Calculated properties

With PBEsol + Boltzmann transport with a constant relaxation time, we obtain for Hf2SnC MAX phase (r2SCAN structure) (remark: the same calculation in r2SCAN missed its lab check on Hall coefficients for a constant mean free path) an ordinary low-field Hall coefficient RH for B ∥ a at 295 K (negative for electrons) of -3.07 ×10⁻¹⁰ m³/C, an initial slope dρ_H/dB of the ordinary Hall resistivity at 295 K for B ∥ c (negative if electron-like) of -0.984 ×10⁻¹⁰ m³/C and a direction-averaged ordinary low-field Hall coefficient RH at 295 K (negative for electrons) of -2.37 ×10⁻¹⁰ m³/C.

Calculations on YNi2Si2 [I4/mmm] (r2SCAN structure) with HSE06 + Boltzmann transport with a constant relaxation time (remark: the same calculation in r2SCAN missed its lab check on Hall coefficients for a constant mean free path; the mean Hall coefficient's sign depends on the scattering that is assumed) yield an ordinary low-field Hall coefficient RH for B ∥ a at 295 K (negative for electrons) of 1.38 ×10⁻¹⁰ m³/C, an initial slope dρ_H/dB of the ordinary Hall resistivity at 295 K for B ∥ c (negative if electron-like) of -1.19 ×10⁻¹⁰ m³/C and a direction-averaged ordinary low-field Hall coefficient RH at 295 K (negative for electrons) of 0.522 ×10⁻¹⁰ m³/C.

With r²SCAN + Boltzmann transport with a constant relaxation time, we obtain for SrNiGe2 [Cmcm] (r2SCAN structure, axes c < a < b) (remark: this method missed its lab check on Hall coefficients for a constant mean free path; a component's sign depends on the scattering that is assumed; so anisotropic that a polycrystal's value can lie far from the mean) an ordinary low-field Hall coefficient RH for B ∥ a at 295 K (negative for electrons) of 3.34 ×10⁻¹⁰ m³/C, an initial slope dρ_H/dB of the ordinary Hall resistivity for B ∥ b at 295 K (negative if electron-like) of 0.430 ×10⁻¹⁰ m³/C, an initial slope dρ_H/dB of the ordinary Hall resistivity at 295 K for B ∥ c (negative if electron-like) of 0.320 ×10⁻¹⁰ m³/C and a direction-averaged ordinary low-field Hall coefficient RH at 295 K (negative for electrons) of 1.36 ×10⁻¹⁰ m³/C.

With PBEsol + Boltzmann transport with a constant mean free path, we obtain for LuAgPb [P-62m] (r2SCAN structure) (remark: the same calculation in r2SCAN missed its lab check; so anisotropic that a polycrystal's value can lie far from the mean) an ordinary low-field Hall coefficient RH for B ∥ a at 295 K (negative for electrons) of -18.2 ×10⁻¹⁰ m³/C, an initial slope dρ_H/dB of the ordinary Hall resistivity at 295 K for B ∥ c (negative if electron-like) of 79.5 ×10⁻¹⁰ m³/C and a direction-averaged ordinary low-field Hall coefficient RH at 295 K (negative for electrons) of 14.4 ×10⁻¹⁰ m³/C.

Calculations on CaNi2Ge2 [I4/mmm] (r2SCAN structure) with r²SCAN with spin–orbit coupling + Boltzmann transport with a constant mean free path (remark: the same calculation in r2SCAN missed its lab check) yield an ordinary low-field Hall coefficient RH for B ∥ a at 295 K (negative for electrons) of 0.240 ×10⁻¹⁰ m³/C, an initial slope dρ_H/dB of the ordinary Hall resistivity at 295 K for B ∥ c (negative if electron-like) of 0.816 ×10⁻¹⁰ m³/C and a direction-averaged ordinary low-field Hall coefficient RH at 295 K (negative for electrons) of 0.432 ×10⁻¹⁰ m³/C.

Calculations on CaTl3 [Pm-3m] (r2SCAN structure) with r²SCAN with spin–orbit coupling + Boltzmann transport with a constant relaxation time (remark: the same calculation in r2SCAN missed its lab check on Hall coefficients for a constant mean free path) yield an ordinary low-field Hall coefficient RH at 295 K (negative for electrons) of -3.60 ×10⁻¹⁰ m³/C.

With LAK + Boltzmann transport with a constant mean free path, we obtain for Ti4P3 [I-43d] (r2SCAN structure) (remark: the same calculation in r2SCAN missed its lab check) an ordinary low-field Hall coefficient RH at 295 K (negative for electrons) of -3.39 ×10⁻¹⁰ m³/C.

Calculations on ZrNi4Zn [F-43m] (r2SCAN structure) with r²SCAN + Boltzmann transport with a constant mean free path (remark: this method missed its lab check; the bands' parts of the mean Hall coefficient nearly cancel, so unequal scattering could change even its sign) yield an ordinary low-field Hall coefficient RH at 295 K (negative for electrons) of 2.95 ×10⁻¹⁰ m³/C.

With r²SCAN + Boltzmann transport with a constant relaxation time, we obtain for LiMg2Ga [Fm-3m] (r2SCAN structure) (remark: this method missed its lab check on Hall coefficients for a constant mean free path) an ordinary low-field Hall coefficient RH at 295 K (negative for electrons) of 7.85 ×10⁻¹⁰ m³/C.

Calculations on Hf2S [P63/mmc] (r2SCAN structure) with r²SCAN + Boltzmann transport with a constant mean free path (remark: this method missed its lab check) yield an ordinary low-field Hall coefficient RH for B ∥ a at 295 K (negative for electrons) of -15.7 ×10⁻¹⁰ m³/C, an initial slope dρ_H/dB of the ordinary Hall resistivity at 295 K for B ∥ c (negative if electron-like) of 0.668 ×10⁻¹⁰ m³/C and a direction-averaged ordinary low-field Hall coefficient RH at 295 K (negative for electrons) of -10.2 ×10⁻¹⁰ m³/C.

With r²SCAN + Boltzmann transport with a constant relaxation time, we obtain for cubic Laves phase ScIr2 (r2SCAN structure) (remark: this method missed its lab check on Hall coefficients for a constant mean free path; the lattice has imaginary phonons at 295 K in one or more functionals; the mean Hall coefficient's sign depends on the scattering that is assumed) an ordinary low-field Hall coefficient RH at 295 K (negative for electrons) of -5.47 ×10⁻¹⁰ m³/C.

Calculations on La3Ga [Pm-3m] with RPBE + Boltzmann transport with electron-phonon scattering (remark: the same calculation in r2SCAN missed its lab check on Hall coefficients for a constant mean free path; the lattice has imaginary phonons at 295 K in one or more functionals; the mean free path is too short for Boltzmann transport to be reliable; the phonons aren't converged) yield an ordinary low-field Hall coefficient RH at 295 K (negative for electrons) of -1.08 ×10⁻¹⁰ m³/C and a phonon-limited Hall mobility μH at 295 K of 0.65 cm²/Vs.

With LAK + Boltzmann transport with a constant relaxation time, we obtain for Hf5CuSb3 [P63/mcm] (r2SCAN structure) (remark: the same calculation in r2SCAN missed its lab check on Hall coefficients for a constant mean free path; so anisotropic that a polycrystal's value can lie far from the mean) an ordinary low-field Hall coefficient RH for B ∥ a at 295 K (negative for electrons) of 4.77 ×10⁻¹⁰ m³/C, an initial slope dρ_H/dB of the ordinary Hall resistivity at 295 K for B ∥ c (negative if electron-like) of -20.4 ×10⁻¹⁰ m³/C and a direction-averaged ordinary low-field Hall coefficient RH at 295 K (negative for electrons) of -3.61 ×10⁻¹⁰ m³/C.

Calculations on ZrPtGa [P-62c] (r2SCAN structure) with LAK + Boltzmann transport with a constant relaxation time (remark: the same calculation in r2SCAN missed its lab check on Hall coefficients for a constant mean free path; so anisotropic that a polycrystal's value can lie far from the mean) yield an ordinary low-field Hall coefficient RH for B ∥ a at 295 K (negative for electrons) of -7.02 ×10⁻¹⁰ m³/C, an initial slope dρ_H/dB of the ordinary Hall resistivity at 295 K for B ∥ c (negative if electron-like) of -4.00 ×10⁻¹⁰ m³/C and a direction-averaged ordinary low-field Hall coefficient RH at 295 K (negative for electrons) of -6.01 ×10⁻¹⁰ m³/C.

Calculations on Chevrel-phase Mo3Te4 (r2SCAN structure) with HSE06 + Boltzmann transport with a constant relaxation time (remark: the same calculation in r2SCAN missed its lab check on Hall coefficients for a constant mean free path; its Fermi surface is small, so slight doping could change this greatly; this method found a gap on its coarse mesh, which may be false; the mean Hall coefficient's sign depends on the scattering that is assumed) yield an ordinary low-field Hall coefficient RH for B ∥ a at 295 K (negative for electrons) of -48.1 ×10⁻¹⁰ m³/C, an initial slope dρ_H/dB of the ordinary Hall resistivity at 295 K for B ∥ c (negative if electron-like) of 15.8 ×10⁻¹⁰ m³/C and a direction-averaged ordinary low-field Hall coefficient RH at 295 K (negative for electrons) of -26.8 ×10⁻¹⁰ m³/C.

With PBEsol + Boltzmann transport with a constant mean free path, we obtain for MoPt [Pmma] (r2SCAN structure, axes b < a < c) (remark: the same calculation in r2SCAN missed its lab check; so anisotropic that a polycrystal's value can lie far from the mean) an ordinary low-field Hall coefficient RH for B ∥ a at 295 K (negative for electrons) of 1.65 ×10⁻¹⁰ m³/C, an initial slope dρ_H/dB of the ordinary Hall resistivity for B ∥ b at 295 K (negative if electron-like) of 1.49 ×10⁻¹⁰ m³/C, an initial slope dρ_H/dB of the ordinary Hall resistivity at 295 K for B ∥ c (negative if electron-like) of 0.618 ×10⁻¹⁰ m³/C and a direction-averaged ordinary low-field Hall coefficient RH at 295 K (negative for electrons) of 1.25 ×10⁻¹⁰ m³/C.

With PBEsol + Boltzmann transport with a constant relaxation time, we obtain for Ca2Pd3Ge [R-3m] (r2SCAN structure) (remark: the same calculation in r2SCAN missed its lab check on Hall coefficients for a constant mean free path; a component's sign depends on the scattering that is assumed) an ordinary low-field Hall coefficient RH for B ∥ a at 295 K (negative for electrons) of -2.84 ×10⁻¹⁰ m³/C, an initial slope dρ_H/dB of the ordinary Hall resistivity at 295 K for B ∥ c (negative if electron-like) of -1.29 ×10⁻¹⁰ m³/C and a direction-averaged ordinary low-field Hall coefficient RH at 295 K (negative for electrons) of -2.32 ×10⁻¹⁰ m³/C.

Calculations on Ba3Hg10In [Immm] (r2SCAN structure, axes a < b < c) with r²SCAN with spin–orbit coupling + Boltzmann transport with a constant mean free path (remark: the same calculation in r2SCAN missed its lab check; a component's sign depends on the scattering that is assumed) yield an ordinary low-field Hall coefficient RH for B ∥ a at 295 K (negative for electrons) of 1.54 ×10⁻¹⁰ m³/C, an initial slope dρ_H/dB of the ordinary Hall resistivity for B ∥ b at 295 K (negative if electron-like) of 4.38 ×10⁻¹⁰ m³/C, an initial slope dρ_H/dB of the ordinary Hall resistivity at 295 K for B ∥ c (negative if electron-like) of -0.227 ×10⁻¹⁰ m³/C and a direction-averaged ordinary low-field Hall coefficient RH at 295 K (negative for electrons) of 1.90 ×10⁻¹⁰ m³/C.

Calculations on Au2TiAl [Fm-3m] (r2SCAN structure) with HSE06 + Boltzmann transport with a constant relaxation time (remark: the same calculation in r2SCAN missed its lab check on Hall coefficients for a constant mean free path; the lattice has imaginary phonons at 295 K in one or more functionals) yield an ordinary low-field Hall coefficient RH at 295 K (negative for electrons) of -4.03 ×10⁻¹⁰ m³/C.

Calculations on RhB [P63/mmc] with RPBE + Boltzmann transport with electron-phonon scattering (remark: the same calculation in r2SCAN missed its lab check on Hall coefficients for a constant mean free path) yield an ordinary low-field Hall coefficient RH for B ∥ a at 295 K (negative for electrons) of 4.36 ×10⁻¹⁰ m³/C, an initial slope dρ_H/dB of the ordinary Hall resistivity at 295 K for B ∥ c (negative if electron-like) of -0.342 ×10⁻¹⁰ m³/C, a direction-averaged ordinary low-field Hall coefficient RH at 295 K (negative for electrons) of 2.79 ×10⁻¹⁰ m³/C and a Hall mobility μH limited by electron-phonon scattering (T = 295 K, from orientationally averaged quantities) of 34 cm²/Vs.

With LAK + Boltzmann transport with a constant mean free path, we obtain for Bi2Ir2O7 [Fd-3m] (r2SCAN structure) (remark: the same calculation in r2SCAN missed its lab check) an ordinary low-field Hall coefficient RH at 295 K (negative for electrons) of 4.40 ×10⁻¹⁰ m³/C.

Calculations on SrTl [Pm-3m] (r2SCAN structure) with HSE06 + Boltzmann transport with a constant mean free path (remark: the same calculation in r2SCAN missed its lab check) yield an ordinary low-field Hall coefficient RH at 295 K (negative for electrons) of -0.057 ×10⁻¹⁰ m³/C.

With LAK + Boltzmann transport with a constant mean free path, we obtain for SrAg2 [Imma] (r2SCAN structure, axes a < b < c) (remark: the same calculation in r2SCAN missed its lab check) an ordinary low-field Hall coefficient RH for B ∥ a at 295 K (negative for electrons) of -4.63 ×10⁻¹⁰ m³/C, an initial slope dρ_H/dB of the ordinary Hall resistivity for B ∥ b at 295 K (negative if electron-like) of -4.14 ×10⁻¹⁰ m³/C, an initial slope dρ_H/dB of the ordinary Hall resistivity at 295 K for B ∥ c (negative if electron-like) of -2.37 ×10⁻¹⁰ m³/C and a direction-averaged ordinary low-field Hall coefficient RH at 295 K (negative for electrons) of -3.71 ×10⁻¹⁰ m³/C.

Calculations on HfCo3B2 [P6/mmm] (r2SCAN structure) with PBEsol + Boltzmann transport with a constant relaxation time (remark: the same calculation in r2SCAN missed its lab check on Hall coefficients for a constant mean free path; the lattice has imaginary phonons at 295 K in one or more functionals; so anisotropic that a polycrystal's value can lie far from the mean) yield an ordinary low-field Hall coefficient RH for B ∥ a at 295 K (negative for electrons) of 1.06 ×10⁻¹⁰ m³/C, an initial slope dρ_H/dB of the ordinary Hall resistivity at 295 K for B ∥ c (negative if electron-like) of -3.69 ×10⁻¹⁰ m³/C and a direction-averaged ordinary low-field Hall coefficient RH at 295 K (negative for electrons) of -0.518 ×10⁻¹⁰ m³/C.

Calculations on hcp Tl with PBEsol + Boltzmann transport with electron-phonon scattering (remark: the same calculation in r2SCAN missed its lab check on Hall coefficients for a constant mean free path) yield an ordinary low-field Hall coefficient RH for B ∥ a at 295 K (negative for electrons) of -1.28 ×10⁻¹⁰ m³/C, an initial slope dρ_H/dB of the ordinary Hall resistivity at 295 K for B ∥ c (negative if electron-like) of -0.681 ×10⁻¹⁰ m³/C, a direction-averaged ordinary low-field Hall coefficient RH at 295 K (negative for electrons) of -1.08 ×10⁻¹⁰ m³/C and a Hall mobility μH limited by electron-phonon scattering (T = 295 K, from orientationally averaged quantities) of 7.3 cm²/Vs.

With r²SCAN with spin–orbit coupling + Boltzmann transport with a constant relaxation time, we obtain for ZrGa [I41/amd] (r2SCAN structure) (remark: the same calculation in r2SCAN missed its lab check on Hall coefficients for a constant mean free path; the mean Hall coefficient's sign depends on the scattering that is assumed; so anisotropic that a polycrystal's value can lie far from the mean) an ordinary low-field Hall coefficient RH for B ∥ a at 295 K (negative for electrons) of 0.726 ×10⁻¹⁰ m³/C, an initial slope dρ_H/dB of the ordinary Hall resistivity at 295 K for B ∥ c (negative if electron-like) of 0.911 ×10⁻¹⁰ m³/C and a direction-averaged ordinary low-field Hall coefficient RH at 295 K (negative for electrons) of 0.788 ×10⁻¹⁰ m³/C.

With HSE06 + Boltzmann transport with a constant relaxation time, we obtain for La4RuCd [F-43m] (r2SCAN structure) (remark: the same calculation in r2SCAN missed its lab check on Hall coefficients for a constant mean free path) an ordinary low-field Hall coefficient RH at 295 K (negative for electrons) of -12.5 ×10⁻¹⁰ m³/C.

Calculations on body-centered cubic Sr (r2SCAN structure) with PBEsol + Boltzmann transport with a constant relaxation time (remark: the same calculation in r2SCAN missed its lab check on Hall coefficients for a constant mean free path) yield an ordinary low-field Hall coefficient RH at 295 K (negative for electrons) of 29.5 ×10⁻¹⁰ m³/C.

With PBEsol + Boltzmann transport with a constant mean free path, we obtain for L12 TaIr3 (r2SCAN structure) (remark: the same calculation in r2SCAN missed its lab check) an ordinary low-field Hall coefficient RH at 295 K (negative for electrons) of 0.782 ×10⁻¹⁰ m³/C.

With r²SCAN + Boltzmann transport with a constant mean free path, we obtain for ScCd3 [P63/mmc] (r2SCAN structure) (remark: this method missed its lab check; the mean Hall coefficient's sign depends on the scattering that is assumed) an ordinary low-field Hall coefficient RH for B ∥ a at 295 K (negative for electrons) of -1.49 ×10⁻¹⁰ m³/C, an initial slope dρ_H/dB of the ordinary Hall resistivity at 295 K for B ∥ c (negative if electron-like) of 6.71 ×10⁻¹⁰ m³/C and a direction-averaged ordinary low-field Hall coefficient RH at 295 K (negative for electrons) of 1.25 ×10⁻¹⁰ m³/C.

With r²SCAN + Boltzmann transport with a constant mean free path, we obtain for Au (r2SCAN structure) (remark: this method missed its lab check) an ordinary low-field Hall coefficient RH at 295 K (negative for electrons) of -0.699 ×10⁻¹⁰ m³/C.

With r²SCAN + Boltzmann transport with electron-phonon scattering, we obtain for Ta2Co [I4/mcm] (remark: this method missed its lab check on Hall coefficients for a constant mean free path) an ordinary low-field Hall coefficient RH for B ∥ a at 295 K (negative for electrons) of 2.66 ×10⁻¹⁰ m³/C, an initial slope dρ_H/dB of the ordinary Hall resistivity at 295 K for B ∥ c (negative if electron-like) of -1.64 ×10⁻¹⁰ m³/C, a direction-averaged ordinary low-field Hall coefficient RH at 295 K (negative for electrons) of 1.23 ×10⁻¹⁰ m³/C and a Hall mobility μH limited by electron-phonon scattering (T = 295 K, from orientationally averaged quantities) of 2.6 cm²/Vs.